Calculated properties

Hf₅ScZr₆ (space group No. 65) by r²SCAN => interband ε2 at 0.5 eV 46, interband ε2 at 0.75 eV 36, interband ε2 at 1 eV 36, interband ε2 at 1.25 eV 30, interband ε2 at 1.5 eV 24, interband ε2 at 2 eV 15
O₁₂WY₆ (space group No. 148) by r²SCAN => modulus of rigidity 73.3 GPa, Young's modulus (Y) 190 GPa, Poisson's ratio 0.30, density 5.89 g/cc, bulk modulus 156 GPa, universal elastic anisotropy index 0.17; vs measured: O12WY6 (Fm-3m): density 6000 kg/m³
Hf3N (space group P6322) by r²SCAN => incompressibility 163 GPa
AgAu₈Ge₂ (space group No. 12) by r²SCAN => interband ε2 at 0.5 eV 117, interband ε2 at 0.75 eV 77, interband ε2 at 1 eV 56, interband ε2 at 1.25 eV 37, interband ε2 at 1.5 eV 29, interband ε2 at 2 eV 15